Simulation summary

r²SCAN gives ZnLaF₅ (C2/c, #15) an elastic stiffness constant C11 of 180 GPa, an elastic stiffness constant C12 of 41.0 GPa, an elastic stiffness constant C13 of 69.7 GPa, an elastic stiffness constant C22 of 115 GPa, an elastic stiffness constant C23 of 63.3 GPa and an elastic stiffness constant C33 of 109 GPa.
r²SCAN gives MnTa₅ (P4/mmm, #123) an ωp of 6.40 eV, an rms band velocity at the Fermi level of 5.70 ×10⁵ m/s, a figure of merit ρ0λ of 7.19 ×10⁻¹⁶ Ω m², a minimum unscreened plasma frequency of 4.18 eV, a ħω_p (max) of 7.26 eV and a best-axis ρλ of 5.58 ×10⁻¹⁶ Ω m².
r2SCAN+rVV10 predicts that PuKTeCl₂ (Cmcm, #63) has a Pu 6d partial density of states at the Fermi level per eV per Pu atom of 0.015, a Pu 5f partial density of states at the Fermi level per eV per Pu atom of 0.34, a Te 5s partial density of states at the Fermi level per eV per Te atom of 0.00, a Te 5p partial density of states at the Fermi level per eV per Te atom of 0.005 and a Cl 3p partial density of states at the Fermi level per eV per Cl atom of 0.001.
r²SCAN predicts that GaRu₂B₂ (I4/mmm, #139) has a DOS at the Fermi level of 0.38 per eV per atom.
r²SCAN gives chromium titanium aluminum carbide (P6₃/mmc, #194) a DOS at the Fermi level of 0.37 per eV per atom.
HSE predicts that NiFeCrO4 (P4122) has a computed energy gap of 3.2 eV.
r²SCAN predicts that La2Sc2Sn2O (I4/mmm) has an absolute value of the nuclear quadrupole coupling constant of oxygen of 0.521 MHz and a highest pure quadrupole resonance frequency of oxygen of 0.156 MHz.
r²SCAN predicts that Rb₅Pu₂O₁₂ (P1̄, #2) has a μ_Pu of 0.97 μ_B.
r²SCAN predicts that PuScSe₂ (R3̄m, #166) has a zz component of the Sc electric-field-gradient tensor in its principal axis system of -0.18 ×10²¹ V/m², a ηQ(Sc) of 0.00, an absolute value of the nuclear quadrupole coupling constant of scandium of 0.978 MHz, a highest pure quadrupole resonance frequency of scandium of 0.210 MHz, a zz component of the Se electric-field-gradient tensor in its principal axis system of 0.60 ×10²¹ V/m² and a ηQ(Se) of 0.00.
r²SCAN gives GaPd₁₄Cr (P4/mmm, #123) a mean atoms-in-molecules (AIM) charge on Cr of 1.05 e, a mean atoms-in-molecules (AIM) charge on Pd of -0.13 e and a mean atoms-in-molecules (AIM) charge on Ga of 0.74 e.
r²SCAN gives La2HfIr4Ge3 (P-4m2) an absorptive part of the interband relative permittivity at 3 eV of 15 and an absorptive part of the interband relative permittivity at 5 eV of 11.
Experiment gives BaTiO3 (P4mm) a longitudinal speed of sound of 5.47 km/s (thickness mode of piezoelectric plate) and a transverse speed of sound of 2.9 km/s. r²SCAN predicts that rhombohedral barium titanate (R3m, #160) has a bulk/shear modulus ratio of 2.22, a longitudinal sound velocity vL of 5.56 km s⁻¹, a S-wave velocity VS of 2.95 km s⁻¹, a vm of 3.29 km s⁻¹, a θD of 417 K and a minimum lattice thermal conductivity of 1.2 W/m·K.
r²SCAN predicts that Os₂Rb₃CsO₈ (P3̄m1, #164) has a formation energy from the elements of -1.5 eV/atom.
r²SCAN gives CrLa₂C₂ (P4₂/mnm, #136) a bulk modulus K of 98 GPa.
r²SCAN predicts that Au₆CuMn (C2/m, #12) has a number of electrons in occupied 3d states per Mn atom of 5.4, a normalized first moment of the occupied Mn 3d projected density of states about EF of -3.59 eV, a number of electrons in occupied 3d states per Cu atom of 9.8, a normalized first moment of the occupied Cu 3d projected density of states about EF of -2.31 eV, a number of electrons in occupied 5d states per Au atom of 9.7 and a normalized first moment of the occupied Au 5d projected density of states about EF of -4.68 eV.
r²SCAN gives LaMoMnSi2 (I-4m2) a zz component of the La electric-field-gradient tensor in its principal axis system of -8.08 ×10²¹ V/m², a ηQ(La) of 0.00, an absolute value of the nuclear quadrupole coupling constant of lanthanum of 40.2 MHz, a highest pure quadrupole resonance frequency of lanthanum of 8.62 MHz, a zz component of the Mo electric-field-gradient tensor in its principal axis system of -5.68 ×10²¹ V/m² and a ηQ(Mo) of 0.00.
r²SCAN gives YLa₄N₄ (C2/m, #12) a number of electrons in occupied 2p states per N atom of 4.0 and a normalized first moment of the occupied N 2p projected density of states about EF of -2.94 eV.
r2SCAN+U gives CmVO₃ (Pnma, #62) an abs(ms) on Cm (SOC) of 6.18 μ_B, an absolute local spin moment on V including SOC of 1.50 μ_B and a total spin magnetic moment with spin-orbit coupling of 4.83 μB per formula unit.
r2SCAN+rVV10 gives AlLaBa₂Te₅ (Cmc2₁, #36) an elastic stiffness constant C11 of 67.4 GPa, an elastic stiffness constant C12 of 19.3 GPa, an elastic stiffness constant C13 of 26.2 GPa, an elastic stiffness constant C22 of 41.4 GPa, an elastic stiffness constant C23 of 22.3 GPa and an elastic stiffness constant C33 of 43.6 GPa.
r2SCAN+rVV10 gives RuCaLi₂Cl₈ (P1̄, #2) a zz component of the Li electric-field-gradient tensor in its principal axis system of 0.057 ×10²¹ V/m², a ηQ(Li) of 0.86, an absolute value of the nuclear quadrupole coupling constant of lithium of 0.055 MHz, a highest pure quadrupole resonance frequency of lithium of 0.031 MHz, a zz component of the Ca electric-field-gradient tensor in its principal axis system of 3.11 ×10²¹ V/m² and a ηQ(Ca) of 0.62.
r²SCAN gives AlCu₃Sr₂Ge₄ (P4̄m2, #115) a lightness in the CIE L*a*b* color space of 70, a CIELAB a* of 3, a colour coordinate b* of -5 and a chroma (C*ab) of 5.
r2SCAN+rVV10 predicts that BaSn4Sb2 (R-3m) has a bare Drude plasma energy of 4.09 eV, a smallest principal Drude plasma energy ħω_p of 2.79 eV, a lowest plasmon energy ħω_pl of 12.52 eV, a −Re(ε)/Im(ε) at a wavelength of 633 nm of 0.23, a percentage of solar radiation absorbed by an opaque slab of 38 % and a luminous transmittance of a 10 nm thick film of 16 %.
HSE predicts that AcKTe₂ (P6₃/mmc, #194) has a computed Eg (direct) of 2.82 eV, a computed band gap with SOC of 2.22 eV and a computed lowest direct energy gap with spin–orbit effects of 2.56 eV.
r²SCAN gives In₂Ca₃ (C2/c, #15) a number of electrons in occupied 5s states per In atom of 1.5, a normalized first moment of the occupied In 5s projected density of states about EF of -5.24 eV, a number of electrons in occupied 5p states per In atom of 3.2 and a normalized first moment of the occupied In 5p projected density of states about EF of -1.31 eV.
r²SCAN predicts that CuMn₃Ti₄ (Pmmm, #47) has an absorptive part of the interband relative permittivity at 3 eV of 15 and an absorptive part of the interband relative permittivity at 5 eV of 9.4.
r²SCAN gives Bi₂MnHf₆ (P6̄2m, #189) a net magnetization of 0.0 μB per atom.
r2SCAN+U gives LiLa4NiO8 (Cmmm) a largest spin magnetic moment in an atom-centered sphere of 0.89 μ_B.
r²SCAN predicts that In₃K₂CsF₁₂ (R3̄m, #166) has a density-of-states mass of conduction electrons of 0.64 mₑ, an effective conduction band density of states (300 K) of 1.3e+19 cm^-3, an energy separation between the two lowest conduction bands of 2.80 eV, a hole effective mass of 11 mₑ, a hole DOS mass mdh of 16 mₑ and an effective density of states for holes at T = 300 K of 1.6e+21 cm^-3.
r2SCAN+rVV10 gives Lu₂PbBr₂ (R3̄m, #166) an E above hull of 79 meV atom⁻¹, an E_coh of 4.35 eV/atom, a density ρ of 8.00 g/cm³ and a formation energy per atom including spin-orbit coupling of -1.317 eV/atom.
r²SCAN gives sillenite-type AlBi₁₂O₂₀ a formation energy from the elements of -1.4 eV/atom.
r²SCAN predicts that AlPd₂Sc₃ (P4/mmm, #123) has a mean atoms-in-molecules (AIM) charge on Sc of 1.51 e, a mean atoms-in-molecules (AIM) charge on Pd of -1.67 e and a mean atoms-in-molecules (AIM) charge on Al of -1.20 e.
r²SCAN gives AgBaF₆ (R3̄m, #166) a μ0M of 0.095 T and a spin polarization at the Fermi level of 100 %.